First-principles data

According to r2SCAN, Cd2OS (Cmc21) has an averaged Cd self-IFC of 110 N/m, an averaged O self-IFC of 146 N/m and an averaged S self-IFC of 99 N/m.
According to r2SCAN+rVV10, Ba2ScAlSe5 (Cmc21) has a specific heat at constant volume at 298 K of 0.287 J/g·K.